the SrHSBr (11-20) surface (P6_3mc) (11.7 Å film) was studied in HSE, where its calculated band gap Eg equals 4.74 eV.
Within HSE, the YLi2O6I (11-20) surface (R-3) (7.7 Å film) is found to have a calculated band gap Eg of 2.68 eV.
ScRhPtSn (I-4m2) was studied in HSE, where its calculated band gap Eg equals 0.00 eV.
The (10-10) surface of ScPdGa (P-62m) (18.9 Å film) was studied in GGA-PBEsol, where its calculated band gap Eg equals 0.00 eV.
Within r²SCAN, the Au4Si (001) surface (C222_1) (7.8 Å film) is found to have a calculated band gap Eg of 0.00 eV.
Ti2Co3Al (Cmmm) was studied in GGA-PBEsol, where its calculated band gap Eg equals 0.00 eV.
Sc2YN (R-3m) was studied in r²SCAN, where its calculated band gap Eg equals 0.00 eV.
BiNiO4 (I4_1md) was studied in HSE (remark: doubtful), where its calculated band gap Eg equals 0.96 eV.